Computed values

Task: estimate the DFT (PBEsol) result for a (11-20)-oriented Au2SbSn surface in R3m (thickness t = 10.3 Å).
Answer: surface energy per unit area 0.50 J m⁻²

Task: estimate the r2SCAN meta-GGA result for a (010)-oriented N2ScTi2 surface in Immm (thickness t = 8.2 Å).
Answer: surface energy per unit area 1.84 J m⁻²

Task: estimate the DFT-LDA result for a (11-20)-oriented wurtzite CdO surface in P63mc (thickness t = 9.1 Å) (remark: doubtful: it includes the strain energy of another functional's geometry).
Answer: surface energy per unit area 0.98 J m⁻²
Measurements on CdO (Fm-3m) find a mean surface energy of 0.5 J/m² (rough surface enthalpy from heat of dissolution of powder, heat of solution calorimetry).

Task: estimate the BEEF-vdW result for a (100)-oriented BaGeLi2O4 surface in I-42m (thickness t = 13.4 Å) (remark: doubtful: it includes the strain energy of another functional's geometry).
Answer: surface energy per unit area 0.79 J m⁻²

Q: What does r2SCAN meta-GGA give for a (110)-oriented NiPd5 surface in P4/mmm (thickness t = 7.7 Å)?
A: The surface energy per unit area is 1.79 J m⁻².

Q: What does PET-MAD-S 1.6 (machine-learned potential) give for a (100)-oriented Al2Ni surface in I4/mmm (thickness t = 4.0 Å)?
A: The surface energy per unit area is 1.64 J m⁻².

Task: estimate the DFT (PBEsol) result for a (100)-oriented HfNTa surface in P4/nmm (thickness t = 8.2 Å).
Answer: surface energy per unit area 2.72 J m⁻²

Q: What does MACE-MPA-0 (machine-learned potential) give for the (010) surface of Ba3Cu2O5 in Immm (6.1 Å film)?
A: The surface energy per unit area is 0.70 J m⁻².